r²SCAN+rVV10 run on Pca2_1 Hf0.5Zr0.5O2(001) ferroelectric capacitor with RuAl(110) top and bottom electrodes in short circuit, 8 cation planes thick, ordered alloy, CsCl-type RuAl strained to fit the film, abrupt single-domain model, polarization counted from cubic fluorite, with 1/2 O removed and 1/2 F added for each outermost cation at its top interface, polarized away from the top interface, at the interface that the polarization points toward (remark: not checked against measurements; the film reconstructed here) finished: distance from the film's outermost cations to the electrode's first plane = 2.43 Å, buckling of the electrode's first plane = 0.49 Å, Bader charge of the nearer half of the electrode = 0.47 e/nm², mean Bader charge of the film's outermost O = -1.38 e, greatest height of the film's O beyond its outermost cations = 0.92 Å
r²SCAN run on monoclinic ZrO2 (P21/c), As on the O site (As_O), 3-fold Zr-coordinated O site, mean distance 2.09 Å, total magnetic moment 1 μB for q = +6 and 0 μB for q = +5, metastable configuration for q = +5 (remark: it has rearranged away from the named sites; one charge is never the lowest (negative U); an unsure charge correction) finished: mass-weighted displacement ΔQ between the charge states (+6/+5) = 3.63 amu^½ Å, largest displacement of an atom between the charge states (+6/+5) = 0.40 Å
harmonic transition-state theory on RPBE//rev-vdW-DF2 run on the reaction CCCH2CHC(O)O* + O* → CCCH2CC(O)O* + OH* on Ir(100) finished: log10 of the forward rate constant in s⁻¹ (200 °C, per site at unit coverages) = 3.0, log10 of the forward rate constant in s⁻¹ (300 °C, per site at unit coverages) = 4.8, log10 of the forward rate constant in s⁻¹ (400 °C, per site at unit coverages) = 6.1, log10 of the backward rate constant in s⁻¹ (300 °C, per site at unit coverages) = 0.2
HSE06 on r²SCAN geometries run on amorphous ternary oxide containing indium and gallium in a mole ratio of 2 to 1, O atom (bonded to 3 In at 2.05 to 2.15 Å), non-defective cell, melt-quench realization 6 (remark: such values missed their lab check; a learned potential made the glass) finished: quadrupole coupling C_Q of ¹⁷O = 5.01 MHz
rev-vdW-DF2 run on Co(CO)3(NO) adsorbed on Al/Co-terminated CoAl(110) precovered with 17.6 Co per nm², 0.91 nm² cell (remark: this method missed its lab check on clean surfaces; it may split as it lands) finished: adsorption energy (negative if bound) = -4.00 eV
r²SCAN run on W2C (P-31m), gold impurity atoms dissolved, chemical potentials bounded by the elemental phases or spontaneous vacancy formation, competing compounds not considered (remark: this method missed its lab check) finished: equilibrium activation energy of diffusion by W vacancies, from its most stable site (W-rich) = 4.10 eV, equilibrium activation energy of diffusion by W vacancies, from its most stable site (C-rich) = 4.06 eV
ωB97M-V/SMD//B3LYP-D4 run on the aqueous cleavage of the Ge-O bond of Ge(OH)3-OGe(OH)3 (a cluster model of GeO2) by HF, 6 further explicit waters, etchant at 1 mol/L, associative path (remark: this method missed its lab check) finished: electronic energy of the product complex relative to the separated reactants = -73.6 kJ/mol
RPBE//rev-vdW-DF2 run on reaction Al(CH3CH(CH2)CH3)I2* → Al(CH3CH(CH2)CH3)I* + I* on Al-terminated D023-ZrAl3(110) (remark: no saddle was found on the path; a reactant or product has no intact minimum) finished: energy of the proposed path's top relative to the gas-phase reactant = -0.99 eV